Computed values

| compound | system | method | remark | result |
|---|---|---|---|---|
| aqueous HF attack breaking the Si-O bond at Si(CH$_3$)$_2$-O in the low-κ organosilicate ring model Si(CH$_3$)$_2$O(SiH$_2$O) | 3 further explicit waters, etchant at 1 mol/L, associative path | ωB97M-V/SMD//B3LYP-D4 | this method missed its lab check; a structure keeps a stray imaginary mode | ΔE$_{elec}$ of TS1 (Si–F formation, H transfer) vs. separated reactants -12.0 kJ/mol; adduct-intermediate electronic energy measured from the reactants at infinite separation -30.8 kJ/mol; electronic energy of the second transition state (Si–O bond breaking) with respect to the isolated reactants -25.0 kJ/mol |
| aqueous Si-Si bond cleavage of SiF$_2$-Si by OH⁻ plus N(CH$_3$)$_4$⁺, ten-atom silicon cage capped with H, edge site, as on the (100) face (cluster model) | 3 further explicit waters, etchant at 1 mol/L, its parts already together, associative path | ωB97M-V/SMD//B3LYP-D4 | this method missed its lab check; no saddle was found, so a constrained structure stands in for it | ΔE$_{elec}$ of TS1 (Si–O formation, H transfer) vs. separated reactants -29.2 kJ/mol |
| the aqueous oxidation of the Si-H bond of Si(SiH3)F2-H (a cluster model of silicon) by ClO⁻ | 3 further explicit waters, etchant at 1 mol/L, multistep oxidation | ωB97M-V/SMD//B3LYP-D4 | this method missed its lab check; no saddle was found, so a constrained structure stands in for it | electronic energy change from the separated reactants to the first transition state (forming the Si-O bond) -31.2 kJ/mol |
| aqueous cleavage of the Si-O bond of Si(SiH3)3-OH (a cluster model of silicon) by acid hydrolysis with H3O⁺ | 3 further explicit waters, etchant at 1 mol/L, associative path | ωB97M-V/SMD//B3LYP-D4 | this method missed its lab check; no saddle was found, so a constrained structure stands in for it; probably too high, as the hydronium must stay beside the bond | electronic energy change from the separated reactants to the first transition state (forming the Si-O bond) -3.1 kJ/mol; electronic energy of the second transition state (Si–O bond breaking) with respect to the isolated reactants -3.1 kJ/mol |